Calculated properties

Formula  Space group  Case  Theory  Remark  Result
aluminum substituting for germanium in a free-standing black-phosphorus-like puckered GeS monolayer  -  -  dielectric-dependent range-separated hybrid r²SCAN  such values missed their lab check  transition level above valence band (+1/0) 1.37 eV; transition level below conduction band (+1/0) 2.09 eV; transition level relative to the vacuum level (+1/0) -4.77 eV; transition level above valence band (0/-1) 2.25 eV; transition level below conduction band (0/-1) 1.21 eV; transition level relative to the vacuum level (0/-1) -3.89 eV
monoclinic HfO2(001) between Ti3AlC(001) electrodes  -  O atom (bonded to 3 Hf at 2.00 to 2.14 Å; 2.7 Å from the defect's centre; 4.3 Å into the monoclinic HfO2(001) from the electrode's outer plane) at Mg on Hf's site (2.9 Å into the monoclinic HfO2(001) from the electrode's outer plane) in a stack  PBEsol ΔSCF on r²SCAN geometries  atoms' shifts narrowly missed their lab check; one small model of the interface; the stack's own moments are left out  core-level O 1s binding-energy shift (relative to the same atom without the defect) -0.57 eV; initial-state part of the O 1s shift (relative to the same atom without the defect) -0.65 eV; final-state (screening) part of the O 1s shift (relative to the same atom without the defect) 0.08 eV
gaseous Fe(C6H6)  -  name: (benzene)iron  binary-encounter-Bethe (BEB) theory on G0W0 levels//ωB97X-D3(BJ)  not checked against measurements; spin-contaminated  electron-impact ionization rate coefficient (Maxwellian electrons, kT = 2 eV) 2e-15 m³/s; electron-impact ionization rate coefficient (Maxwellian electrons, kT = 3 eV) 9.2e-15 m³/s; electron-impact ionization rate coefficient (Maxwellian electrons, kT = 5 eV) 4e-14 m³/s; electron-impact ionization rate coefficient (Maxwellian electrons, kT = 10 eV) 1.6e-13 m³/s
P-doped ZnSe (F-43m, 6.25% of Se sites substituted, 1.4×10²¹ cm⁻³)  -  periodically repeated neutral dopants, lattice constants fixed at the undoped r2SCAN values, no SOC  TASK on r²SCAN geometries  not checked against measurements; the mass is rough, as the band is strongly mixed  band velocity relative to the undoped band's (corrected for the array's band folding, at the Fermi surface) 1.02
Cu_n cluster (n = 5) on Si(100)-(2×1) precovered with one OH + H pair per dimer, all OH on a single side of the dimer row  -  -  r²SCAN+rVV10  this method missed its lab check; reactions weren't searched for, so a lower one may exist  energy of a form that breaks surface bonds, relative to the lowest intact form -1.39 eV
(0001)-oriented wurtzite-phase ZnO, surface-hydroxylated to 5.6 bridging OH groups/nm²  -  In atom (in C6H15InN; bonded to 2 C, and to 2 O of the surface) of the adsorbed product of the step O-H* + InMe2(dmp) → O-InMe(dmp)* + CH4 (dmp = 3-dimethylaminopropyl), at a coverage of 0.92/nm²  r²SCAN ΔSCF on r²SCAN+rVV10 geometries  its lab check passed, but had no case like this; the slab has an unscreened polarization field; the slab's own field lowers the top's lines by roughly 0.2 eV against the substrate's; its calibration, in a metal, may not carry over; the product may have lower forms  core-level In 3d5/2 binding energy (from the vacuum level of the adsorbate-free surface, calibrated to one measured line) 447.37 eV
4H-SiC  P63mc  Pt on Si's site, 4H polytype, charge +1, spin 1/2, on the hexagonal site of Si, about Cs symmetry, nucleus: Si with 4 C at 1.86 to 1.88 Å, 3.15 Å from the atom with the most spin  r²SCAN on HSE06 geometries  the isotropic part lacks core polarization  isotropic ²⁹Si hyperfine coupling a 12.8 MHz; axial ²⁹Si hyperfine coupling b (A∥ = a + 2b) -0.72 MHz
clean (110) face of TiO2 in the rutile structure  -  N atom (in C2H6N; bonded to 2 C, and to Ti of the surface) of reacted Hf(NMe2)4 (split into C6H18HfN3 (on O and Ti) and C2H6N (on Ti)), at a coverage of 0.87/nm²  r²SCAN+rVV10  other products may be lower  bond length N-C 1.45 Å; bond length N-Ti (to the surface) 1.88 Å; height above the adsorbate-free surface's top heavy atom 1.0 Å